DFT results

Compound	Space group	Functional	Remark	Result
GaAl4P5	I-4m2	PBEsol	-	m_h* (harmonic average over directions) 0.318 mₑ; shear modulus (VRH average) 46.97 GPa; isotropic Young's modulus in the Voigt–Reuss–Hill (VRH) scheme 119.3 GPa; C11 158.4 GPa; C12 36.14 GPa
tetragonal MgYSn2 intermetallic	P4/mmm	PBEsol	-	compression modulus 61 GPa
orthorhombic BiSeCl	Cmc2_1	PET-MAD-S 1.6+D3(BJ) (machine-learned potential)	-	largest normal-mode wavenumber at the simulation cell's Brillouin-zone center 216.8 cm-1
monoclinic Ta4CN3	Pm	PBEsol	without LO-TO splitting	highest phonon wavenumber at q = 0 (without LO–TO splitting) 777 cm-1